Calculated properties

Within r²SCAN+rVV10, Tl3Sc3USe8 (R-3m) is found to have a magnetic moment of 0.00 μ_B/atom. Ag2TiTe3 (P21/m) was studied in r²SCAN+rVV10, where its Te 5p orbital occupancy per atom equals 4.5 and its barycentre of the filled part of the Te 5p band referenced to the valence band edge Ev equals -2.86 eV. C16H12N2O8Zn (Fdd2) was studied in r²SCAN+rVV10, where its C 2p orbital occupancy per atom equals 2.6, its barycentre of the filled part of the C 2p band referenced to the valence band edge Ev equals -5.10 eV, its O 2p orbital occupancy per atom equals 4.8 and its barycentre of the filled part of the O 2p band referenced to the valence band edge Ev equals -2.53 eV. Within r2SCAN, CrMnRuSi (F-43m) is found to have a ħω_p (intraband, unscreened) of 3.64 eV, a lowest plasmon excitation energy of 19.77 eV, a solar absorptance of an opaque sample of 52 %, a T_vis of a 10 nm film of 22 % and a mean interband ε″ (800–2500 nm) of 12.